Computed values

| compound | symmetry | system | method | result |
|---|---|---|---|---|
| MoSi2 | I4/mmm | C11b structure, in biaxial tension in (001), equal strains in the plane, free along its normal | r2SCAN | separation r(Si–Si) of the neighboring atoms pulled apart most when biaxially strained by 10% 2.819 angstrom; separation r(Si–Si) of the neighboring atoms pulled apart most when biaxially strained by 12% 2.859 angstrom; separation r(Si–Si) of the neighboring atoms pulled apart most when biaxially strained by 14% 2.899 angstrom; separation r(Si–Si) of the neighboring atoms pulled apart most when biaxially strained by 16% 2.939 angstrom; separation r(Si–Si) of the neighboring atoms pulled apart most when biaxially strained by 18% 2.978 angstrom |
| Si | Fd-3m | in biaxial tension in (111), equal strains in the plane, free along its normal | r2SCAN | separation r(Si–Si) of the neighboring atoms pulled apart most when biaxially strained by 10% 2.538 angstrom; separation r(Si–Si) of the neighboring atoms pulled apart most when biaxially strained by 12% 2.577 angstrom; separation r(Si–Si) of the neighboring atoms pulled apart most when biaxially strained by 14% 2.616 angstrom; separation r(Si–Si) of the neighboring atoms pulled apart most when biaxially strained by 16% 2.655 angstrom; separation r(Si–Si) of the neighboring atoms pulled apart most when biaxially strained by 18% 2.696 angstrom; separation r(Si–Si) of the neighboring atoms pulled apart most when biaxially strained by 20% 2.737 angstrom |